compound, system, functional, result
reactant complex of the gas-phase ligand exchange Ir(EtCp)(CO)2 + AlH3 → IrH(CO)2 + AlH2(EtCp), spin-zero state, ωB97X-D3(BJ), separation of the aluminum and carbon atoms between which the reaction forms a bond 3.14 Å; Mayer bond order of the Al–C bond formed in the reaction 0.07
gas-phase ligand exchange Al(CH3CH(CH3)O)(CH3)2 + GeH4 → AlH(CH3CH(CH3)O)(CH3) + GeH3CH3, -, ωB97X-D3(BJ), internuclear separation of the reacting Al–C bond in the first reactant 1.95 Å; MBO of the reacting Al–C bond in reactant 1 1.08; Hirshfeld stockholder charge of the first reactant's aluminum atom 0.61 e; Ge–H interatomic distance for the bond undergoing reaction in the second reactant 1.53 Å; Ge–H Mayer bond order in the second reactant (reacting bond) 0.96; Hirshfeld (stockholder) charge of germanium in the second reactant 0.24 e
the reactant complex of the gas-phase ligand exchange MoCp(CO)2(NO) + Al(CH3)3 → Mo(CH3)(CO)2(NO) + Al(CH3)2Cp, singlet, ωB97X-D3(BJ), separation of the aluminum and carbon atoms between which the reaction forms a bond 4.51 Å; Mayer bond order of the Al–C bond formed in the reaction 0.00
transition state of the gas-phase protolysis Al(CH3CH(CH3)O)(CH3)2 + CH3CH2OH → Al(CH3CH(CH3)O)(CH3CH2O)(CH3) + CH4, singlet pathway, ωB97X-D3(BJ), d(Al–C) of the breaking bond 2.14 Å; breaking-bond Al-C MBO 0.67; d(H–O) of the breaking bond 1.19 Å; breaking-bond H-O MBO 0.45; r_Al–O (forming bond) 1.86 Å; Mayer bond order of the forming Al-O bond 0.64
gaseous AlMe2(NC4H8)⁺, "doublet, cation of: dimethyl(pyrrolidino)aluminium", ωB97X-D3(BJ), center–ligand internuclear distance R(Al–C) 1.921 Å; Al–N separation 1.948 Å; ∠C–Al–C 140 degrees; θ(C–Al–N) 110 degrees